{"compound": "CaMnGe₂O₇", "space_group": "No. 5", "system": "neutral argon interstitial (Arᵢ), 33-atom cell", "method": "HSE06", "total spin moment ms of the cell [μ_B]": 9, "largest on-site spin moment [μ_B]": 2.754}
{"compound": "LaTa2Fe3", "space_group": "P4/mmm", "system": "(101) surface, 11.6 Å film", "method": "BEEF-vdW", "N(E) within ~0.2 eV of EF [states/eV per atom]": 1.024}
{"compound": "α-Sr₂VO₄(001) surface", "space_group": "No. 139", "system": "6.3 Å film", "method": "PBEsol", "remark": "doubtful: differences from other cells or methods may come from unequal k-meshes, smearings or other settings", "largest on-site spin moment [μ_B]": 0.505}
{"compound": "Ge₂Mg₂SeS₂Te", "space_group": "No. 8", "method": "PBEsol", "optical absorption threshold at 10 per micron [eV]": 1.478, "reflectance (589 nm) [%]": 54.49, "refractive index at 589 nm": 4.739, "imaginary refractive index (589 nm)": 2.953, "refractive index at 193 nm": 1.601, "imaginary refractive index (193 nm)": 2.118}
{"compound": "Mg3Zn5O8", "space_group": "R3m", "method": "r²SCAN0", "theoretical largest Eg near the Fermi energy [eV]": 3.904, "theoretical energy gap between occupied and unoccupied states [eV]": 3.904}
{"compound": "BaIn₂Sb", "space_group": "No. 99", "system": "neutral antisite antimony on the indium sublattice (SbIn), 32-atom cell, from the pure elements", "method": "HSE06", "remark": "doubtful: it includes the strain energy of another functional's geometry", "E_form [eV]": 0.66}
{"compound": "SnZnO₂(010) surface", "space_group": "No. 6", "system": "5.1 Å film", "method": "r2SCAN", "mean nearest-neighbour (NN) spacing [Å]": 1.962, "film thickness (nucleus to nucleus) [Å]": 3.535, "min. internuclear distance [Å]": 1.856}
{"compound": "V₅Ir", "space_group": "No. 65", "method": "PET-MAD-S 1.6 (machine-learned potential)", "heat of formation [eV/atom]": -0.33}
{"compound": "TiAl₂", "space_group": "No. 65", "method": "r²SCAN+D3(BJ)", "N(E) within ~0.4 eV of EF [states/eV per atom]": 0.447}
{"compound": "La₃AuS₆(110) surface", "space_group": "No. 2", "system": "14.2 Å film", "method": "HSE06", "mean nearest-neighbour (NN) spacing [Å]": 2.582, "film thickness (nucleus to nucleus) [Å]": 13.32, "min. internuclear distance [Å]": 2.349}
{"compound": "1T-vanadium disulfide", "system": "tin substitutional on vanadium (Sn_{V}), 1 in 9", "method": "r²SCAN+D3(BJ)", "N(E) within ~0.4 eV of EF [states/eV per atom]": 0.382, "spin polarization near EF [%]": 69.32, "largest on-site spin moment [μ_B]": 1.535}
{"compound": "BaAuSn(112̄0) surface", "space_group": "No. 194", "system": "9.4 Å film", "method": "r²SCAN+SOC", "theoretical energy band gap [eV]": 0.00}
{"compound": "Hf₂Zr₂S₃Se₅", "space_group": "No. 1", "system": "neutral antisite zirconium on the hafnium sublattice (ZrHf) (next to 6 Se), 24-atom cell, from the pure elements", "method": "SevenNet-l3i5+D3(BJ) (machine-learned potential)", "E_form [eV]": 0.08}
{"compound": "TaRu", "system": "film, in (010) orientation,, about 10 Å thick, with Co for the outermost Ru", "method": "optB86b-vdW+SOC", "electron work function [eV]": 5.09}
{"compound": "KFeAs", "space_group": "No. 129", "method": "mBEEF", "N(E) within ~0.4 eV of EF [states/eV per atom]": 0.917, "spin polarization near EF [%]": -30.27, "largest on-site spin moment [μ_B]": 2.374}
{"compound": "Sc₂AuGa₃(112̄0) surface", "space_group": "No. 156", "system": "10.8 Å film", "method": "r²SCAN-L", "N(E) within ~0.2 eV of EF [states/eV per atom]": 0.555}
{"compound": "Yb₃Pt₄", "space_group": "No. 148", "system": "palladium substitutional on platinum (PdPt) (site 1 of 3), 1 in 16", "method": "PBEsol", "N(E) within ~0.4 eV of EF [states/eV per atom]": 6.574}
{"compound": "UBN(100) surface", "space_group": "No. 63", "system": "7.1 Å film", "method": "HSE06", "electron work function [eV]": 3.53}
{"compound": "WMoVSe₆", "system": "neutral antisite molybdenum on the selenium sublattice (Mo_{Se}) (next to 2 Mo and 1 W) in a sheet, 27-atom cell, from the pure elements", "method": "PET-OMat-S (machine-learned potential)", "E_form [eV]": 4.47}
{"compound": "NaCN", "space_group": "Pnma", "experimental value": "NaCN (Fm-3m): formation enthalpy -89.79 kJ/mol (298 K)", "method": "PBEsol", "heat of formation [eV/atom]": -0.11}
{"compound": "HfRu₂Ge(110) surface", "space_group": "No. 225", "system": "8.8 Å film", "method": "HSE12s", "electron work function [eV]": 4.07}
{"compound": "LiSrBi", "space_group": "No. 62", "system": "calcium substitutional on strontium (CaSr), 1 in 8", "method": "r2SCAN", "theoretical largest Eg near the Fermi energy [eV]": 0.959, "theoretical energy gap between occupied and unoccupied states [eV]": 0.959}
{"compound": "ScSeS", "space_group": "No. 2", "method": "HSE06", "theoretical energy band gap [eV]": 2.04}
{"compound": "ScPd₄Au₃(100) surface", "space_group": "No. 139", "system": "6.1 Å film", "method": "HSE06", "remark": "doubtful: it includes the strain energy of another functional's geometry", "specific surface energy [J m⁻²]": 1.35}